Computed values

Within transition-state theory on ωB97M-V//r2SCAN+rVV10, (cyclopentadienyl)trimethoxohafnium adsorbed on a full inhibitor layer of aniline (bound by aniline + OH* → C6H6N* + H2O; 4.2 per nm²), less one molecule per cell, on OH-terminated amorphous HfO$_2$ (6.7 OH nm⁻²) (1.19 nm² periodic slab model) (remark: not checked against measurements; it binds more strongly between the inhibitors; one patch of a glass that a learned potential made; rates may be too high at low temperature; with estimated vibrations) is found to have an Arrhenius activation energy of molecular desorption at 250 °C of 1.02 eV, a log10 k$_{des}$ (k$_{des}$ in s⁻¹) for desorption of the intact molecule at 150 °C of 6.1, a log10 k$_{des}$ (k$_{des}$ in s⁻¹) for desorption of the intact molecule at 250 °C of 8.5 and a log10 k$_{des}$ (k$_{des}$ in s⁻¹) for desorption of the intact molecule at 350 °C of 10.1.
WOCl4 adsorbed on a full inhibitor layer of (dimethylamino)trimethylsilane (bound by SiMe3(NMe2) → SiC5H14N* + ½ H2; 2.0 per nm²), less one molecule per cell, on bare W(110) surface (1.48 nm² periodic slab model) was studied in transition-state theory on r2SCAN+rVV10 (remark: not checked against measurements; with estimated vibrations), where its Arrhenius activation energy of molecular desorption at 400 °C equals 4.67 eV, its lg(A/s⁻¹) for desorption of the undissociated molecule, T = 400 °C equals 17.7, its log10 k$_{des}$ (k$_{des}$ in s⁻¹) for desorption of the intact molecule at 250 °C equals -27.3, its log10 k$_{des}$ (k$_{des}$ in s⁻¹) for desorption of the intact molecule at 400 °C equals -17.2 and its log10 k$_{des}$ (k$_{des}$ in s⁻¹) for desorption of the intact molecule at 550 °C equals -10.9.